Bi3SbSe2Te4 (R3m), +1.5% uniaxial strain along [1-100], other dimensions held | r2SCAN+D3(BJ) | mean nearest-neighbour (NN) spacing 3.005 Å | shortest Bi–neighbor distance in the first coordination shell 2.888 Å | longest Bi–X distance (X = first-shell neighbor) 3.279 Å
monoclinic Bi1 Ge1 In1 (Cm) | HSE06 | DOS within ~0.2 eV of EF 0.392 states/eV per atom | ⟨vF⟩ 11.82 10⁵ m/s
tetragonal F2 Mn1 O2 Sr2 (I4/mmm) | PBEsol (remark: not the ground state; doubtful: the run may have ended in a false, metastable or unconverged electronic or spin state) | magnetization M 0.47 μB per atom
tetragonal Cl8 Hf1 Th1 (I-4m2), +0.5% biaxial strain in the (110) plane | GAM | orientationally averaged electronic relative permittivity εr,∞ 3.954 | long-wavelength index of refraction (isotropic average) 1.988
monoclinic Au1 La1 O2 S1 (P21), -1.2% biaxial strain in the (001) plane | r2SCAN | calculated minimum vertical band gap 1.658 eV
Ti5Co (P4/mmm) | r2SCAN | E_form -0.10 eV/atom
tetragonal Al1 Cu1 Ti2 (P4/mmm), on the lattice of Ti2AlAg | MS2 | DOS within ~0.2 eV of EF 0.632 states/eV per atom | ⟨vF⟩ 3.883 10⁵ m/s | spin polarization P close to the Fermi level 14.15 % | maximum local spin moment 0.624 μB
tetragonal Cr1 Ta3 (P4/mmm) | r2SCAN (remark: without LO-TO splitting) | maximum zone-center phonon frequency (no LO-TO splitting) 210 1/cm
α-Bi2SeO5, -1.6% biaxial strain in the (100) plane | PET-OMat-S+D3(BJ) (machine-learned potential) (remark: without LO-TO splitting) | maximum zone-center phonon frequency (no LO-TO splitting) 782 1/cm
rhombohedral Cd1 In2 O6 Si1 (R3) | MACE-MPA-0 (machine-learned potential) | volume 11.8 Å3/atom
tetragonal Ag5 Sn2 (P4/mmm) | WC (remark: doubtful: it includes the strain energy of another functional's geometry) | E_form 0.08 eV/atom
cubic Al1 Cu1 Pt2 (Fm-3m) | EAM (force field) | volume 13.7 Å3/atom
hexagonal rhodium monoboride (P-6m2) | PBEsol | DOS within ~0.2 eV of EF 0.321 states/eV per atom | ⟨vF⟩ 3.297 10⁵ m/s | Voigt–Reuss–Hill shear modulus 61.23 GPa | isotropic Young's modulus in the Voigt–Reuss–Hill (VRH) scheme 171.7 GPa | elastic stiffness coefficient c11 327.4 GPa | elastic stiffness coefficient c12 297.0 GPa
rhombohedral Al1 Ca1 Cu1 Zn1 (R3m) | PBEsol | volume 19.6 Å3/atom
monoclinic Ag2 Ba2 S2 Se3 Te1 Y2 (Cm) | PBEsol | volume 25.6 Å3/atom
stannite Cu2CdSiTe4 (I-42m) | N12 | calculated electronic band gap 0.55 eV
Ir2NiAg2 (R-3m) | PET-OMat-S (machine-learned potential) | Voigt–Reuss–Hill shear modulus 73.76 GPa | isotropic Young's modulus in the Voigt–Reuss–Hill (VRH) scheme 194.8 GPa | elastic stiffness coefficient c11 337.7 GPa | elastic stiffness coefficient c12 136.5 GPa | elastic stiffness coefficient c13 104.9 GPa | elastic stiffness coefficient c33 272.5 GPa
trigonal Hg2 Se1 Te1 (P3m1), on the lattice of Cd2SeTe | HISS+SOC (remark: doubtful: the k-points may have missed a band edge, or a crossing of bands) | calculated minimum vertical band gap 0.341 eV
cubic Al2 Mo1 Ni1 (Fm-3m), +1% biaxial strain in the (001) plane | r2SCAN (remark: doubtful) | strain energy Es 1.785 meV/atom
InGa2NSb2 (Cm) | PET-MAD-S 1.6 (machine-learned potential) (remark: without LO-TO splitting) | maximum zone-center phonon frequency (no LO-TO splitting) 558 1/cm
orthorhombic Ag1 Na1 Rb2 Se4 Ti1 (C222), at 4 GPa | r2SCAN50 | calculated electronic band gap 4.42 eV
tetragonal La1 Mg1 Y1 (I4mm) | r2SCAN | DOS within ~0.4 eV of EF 1.151 states/eV per atom | max. Γ phonon freq. (computed cell) 220.1 1/cm | mixing energy relative to MgLa2 and MgY2 in the P4/mmm structure 1.402 meV/atom
orthorhombic Hg2 Mg2 S1 Se1 Te2 (Cmm2) | r2SCAN | frequency of the lowest Γ-point optical mode (negative values denote imaginary frequencies) 15.18 1/cm
hexagonal Fr3 Se1 Te1 (P-6) | rMGGAC (remark: doubtful) | CBM effective mass 0.51 m_0